{"formula": "AgCdAlTe3", "sg": "Cm", "case": "In(Cd)", "xc": "DD-RSH-CAM", "transition level (+1/−1) above Ev [eV]": 1.49, "transition level (+1/−1) below Ec [eV]": 0.16}
{"formula": "brownmillerite Sr2In2O5", "sg": "Ima2", "case": "Sm on Sr's site", "xc": "HSE06", "remark": "4f levels left out", "donor level (+1/0) above Ev [eV]": 2.28, "donor level (+1/0) below Ec [eV]": 0.03}
{"formula": "PdGeS3", "sg": "C2/m", "case": "H(i)", "xc": "DD-RSH-CAM", "donor level (+1/0) above Ev [eV]": 2.23, "donor level (+1/0) below Ec [eV]": 0.50, "acceptor level (0/−1) above Ev [eV]": 2.24, "acceptor level (0/−1) below Ec [eV]": 0.50}
{"formula": "CaB2C2", "sg": "I4/mcm", "case": "Gd on Ca's site", "xc": "HSE06", "remark": "4f levels left out", "donor level (+1/0) above Ev [eV]": 0.97, "donor level (+1/0) below Ec [eV]": 0.03}
{"formula": "Ba3Sr3Sb2N2", "sg": "P63/mmc", "case": "Li(Sr)", "xc": "DD-RSH-CAM", "transition level (+2/−1) above Ev [eV]": 0.42, "transition level (+2/−1) below Ec [eV]": 1.01}
{"formula": "Zn2As2O7", "sg": "C2/c", "case": "H(i)", "xc": "DD-RSH-CAM", "transition level (+1/−1) above Ev [eV]": 5.32, "transition level (+1/−1) below Ec [eV]": 1.09}
{"formula": "Mg2GeSiN4", "sg": "Pmn21", "case": "V(Si)", "xc": "r2SCAN with HSE06 band edges", "remark": "further charges may be stable", "transition level (+4/+3) above Ev [eV]": 0.04, "transition level (+4/+3) below Ec [eV]": 3.92, "triple donor level (+3/+2) above Ev [eV]": 0.32, "triple donor level (+3/+2) below Ec [eV]": 3.65, "double donor level (+2/+1) above Ev [eV]": 1.19, "double donor level (+2/+1) below Ec [eV]": 2.78}
{"formula": "Lu6WO12", "sg": "R-3", "case": "Lu(i)", "xc": "HSE06", "remark": "further charges may be stable", "triple donor level (+3/+2) above Ev [eV]": 2.78, "triple donor level (+3/+2) below Ec [eV]": 1.54, "double donor level (+2/+1) above Ev [eV]": 3.61, "double donor level (+2/+1) below Ec [eV]": 0.71}
{"formula": "C12H10Dy2O16", "sg": "P-1", "case": "V(O), on the 2i (0.02, 0.82, 0.51) site", "xc": "HSE06", "remark": "4f levels left out", "transition level (+2/0) above Ev [eV]": 2.17, "transition level (+2/0) below Ec [eV]": 2.54}
{"formula": "monoclinic HfO2", "sg": "P21/c", "case": "Ti(Hf)–C(O) complex", "xc": "r2SCAN", "remark": "C_O–Ti_Hf(+6) may not be converged", "transition level (+6/+4) above Ev [eV]": 1.29}
{"formula": "ScAsS3", "sg": "Pnma", "case": "V(Sc)", "xc": "r2SCAN+rVV10 with HSE06 band edges", "remark": "further charges may be stable", "transition level (+1/−1) above Ev [eV]": 0.86, "transition level (+1/−1) below Ec [eV]": 0.73, "transition level (−1/−3) above Ev [eV]": 1.20, "transition level (−1/−3) below Ec [eV]": 0.39}
{"formula": "alpha-GaN", "case": "Li(Ga)–C(N) complex", "xc": "HSE06", "remark": "C_N–Li_Ga(+5) can rearrange into a lower defect; C_N–Li_Ga(+5) may not be converged; C_N–Li_Ga(+3) can rearrange into a lower defect; C_N–Li_Ga can rearrange into a lower defect", "transition level (+5/+3) above Ev [eV]": 0.09, "transition level (+5/+3) below Ec [eV]": 3.10}
{"formula": "LiAlSi2O6", "sg": "C2/c", "case": "Si vacancy", "xc": "r2SCAN with HSE06 band edges", "remark": "further charges may be stable", "transition level (−3/−4) above Ev [eV]": 3.99, "transition level (−3/−4) below Ec [eV]": 3.55}
{"formula": "Sr6Sc2Al4O15", "sg": "C2", "case": "Li(Sr), on the 4c site with fractional coordinates (0.17, 0.53, 0.5)", "xc": "DD-RSH-CAM", "donor level (+1/0) above Ev [eV]": 1.93, "donor level (+1/0) below Ec [eV]": 5.53, "acceptor level (0/−1) above Ev [eV]": 2.20, "acceptor level (0/−1) below Ec [eV]": 5.25}
{"formula": "Mg6GeO8", "sg": "Fm-3m", "case": "Ge(i)", "xc": "HSE06", "remark": "further charges may be stable", "transition level (+4/+2) above Ev [eV]": 3.29, "transition level (+4/+2) below Ec [eV]": 2.89, "transition level (+2/0) above Ev [eV]": 5.24, "transition level (+2/0) below Ec [eV]": 0.94}
{"formula": "Ra2In2O5", "sg": "Ima2", "case": "In(i)", "xc": "HSE06", "transition level (+3/+1) above Ev [eV]": 1.66, "transition level (+3/+1) below Ec [eV]": 0.23}
{"formula": "Cu3P4S3Br3", "sg": "Pnma", "case": "V(Br), Wyckoff position 8d at (0.2, 0.05, 0.84)", "xc": "r2SCAN with HSE06 band edges", "transition level (+1/−1) above Ev [eV]": 1.86, "transition level (+1/−1) below Ec [eV]": 0.85}
{"formula": "Mg3ZnO4", "sg": "Cm", "case": "Cl(O), Wyckoff position 2a (0.3, 0, 0.3)", "xc": "r2SCAN with HSE06 band edges", "donor level (+1/0) above Ev [eV]": 4.21, "donor level (+1/0) below Ec [eV]": 0.11}
{"formula": "triclinic CaGe2O5", "case": "Al(Ge), Wyckoff position 1a (0, 0, 0)", "xc": "r2SCAN with HSE06 band edges", "remark": "further charges may be stable", "acceptor level (0/−1) above Ev [eV]": 1.67, "acceptor level (0/−1) below Ec [eV]": 2.95}
{"formula": "low-temperature La2WO6", "case": "V(O), Wyckoff position 4a (0.17, 0.3, 0.25)", "xc": "r2SCAN with HSE06 band edges", "remark": "further charges may be stable", "double donor level (+2/+1) above Ev [eV]": 3.91, "double donor level (+2/+1) below Ec [eV]": 0.84, "donor level (+1/0) above Ev [eV]": 4.05, "donor level (+1/0) below Ec [eV]": 0.69}
{"formula": "Sn6SiO8", "sg": "F-43m", "case": "V(O), on the 16e position, fractional coordinates 0.9, 0.9, 0.9", "xc": "r2SCAN with HSE06 band edges", "remark": "further charges may be stable; The perfect crystal gains by a distortion that a defect or a carrier set off in another calculation, so it is probably unstable at 0 K, and these numbers are for the undistorted form", "double donor level (+2/+1) above Ev [eV]": 0.68, "double donor level (+2/+1) below Ec [eV]": 1.52, "donor level (+1/0) above Ev [eV]": 0.79, "donor level (+1/0) below Ec [eV]": 1.41, "transition level (0/−2) above Ev [eV]": 1.94, "transition level (0/−2) below Ec [eV]": 0.27}
{"formula": "Lu2Ti4O11", "sg": "C2/c", "case": "H(i)", "xc": "DD-RSH-CAM", "remark": "further charges may be stable", "donor level (+1/0) above Ev [eV]": 4.63, "donor level (+1/0) below Ec [eV]": 1.38}
{"formula": "NaPO3NH3", "sg": "P63", "case": "V(H)", "xc": "r2SCAN with HSE06 band edges", "donor level (+1/0) above Ev [eV]": 1.28, "donor level (+1/0) below Ec [eV]": 5.79, "acceptor level (0/−1) above Ev [eV]": 2.32, "acceptor level (0/−1) below Ec [eV]": 4.75}
{"formula": "CsSbH2Cl8", "sg": "P-1", "case": "V(Cs)", "xc": "HSE06", "remark": "further charges may be stable", "acceptor level (0/−1) above Ev [eV]": 0.84, "acceptor level (0/−1) below Ec [eV]": 2.55}